DFT results

Compound & Case & Theory & Shortest bond length between an Cl atom of the adsorbate and an Cu atom of the surface [Å] \\
\hline
atomic Cl adsorbed on Cu(100), with half a layer of Cl in fourfold hollows (c(2×2)) & coverage 0.99 per nm² & r2SCAN+rVV10 & 2.35 \\